- CoGeV (#62), (100) in-plane biaxial strain of +1%: PBEsol volume 12.6 Å³ per atom
- Sb$_2$SnTe$_4$ (#166), -1.5% strain applied along the [1-100] axis: rev-vdW-DF2 energy relative to the unstrained cell 1.159 meV/atom, uniaxial stress, positive in tension -0.753 GPa
- Hg$_2$MgPb$_2$Se$_5$ (#119): PBEsol volume 31.8 Å³ per atom
- S$_2$Se$_4$VZr$_2$ (#156): HSE03 theoretical band gap 0.00 eV
- AsB$_6$P$_2$Sb$_3$ (#156): HSE06 theoretical smallest direct gap 1.177 eV, hole mass (harmonic mean over directions) 0.296 m_e
- Y2Ni4In3 (P-3m1): PBEsol lattice constant a 4.530 Å, lattice constant c 8.747 Å, density 8.086 g/cm³, mean distance to the nearest neighbour 2.588 Å
- cubic NbO$_6$Pb$_2$Sc: HSE06 mean electron mass 0.28 electron masses
- TiMnRhGe (F-43m): r2SCAN lattice constant a 5.942 Å, density 8.813 g/cm³, mean distance to the nearest neighbour 2.573 Å